crystal; symmetry; case; functional; remark; volume per atom [A^3/atom]
trigonal CInNbTi; P-3m1; -; MACE-MPA-0 (machine-learned potential); -; 15.8
K3NaAu2As2; Pm; at 8 GPa; GGA-PBEsol; -; 22.4
hexagonal CuGe₃Sc₂; P-6m2; -; r²SCAN; -; 17.3
orthorhombic Ag₃PSe₄; Pmn2₁; biaxial ε∥ = +1.5%, (001) plane; HSE06; doubtful: this method may have relaxed the cell to another structure than the given one; 25.7
tetragonal MnRh₄Zr₅; P4/mmm; -; r²SCAN; -; 17.3
monoclinic MgO₁₂V₅; C2; +1% axial strain in the [100] direction; HSE06; -; 13.6
NbFeAs; P-62m; -; GGA-PBEsol; not the ground state; 13.7
hexagonal Ga₄Rh₂Zr₃; P-6; at 8 gigapascals; HSE06; -; 16.3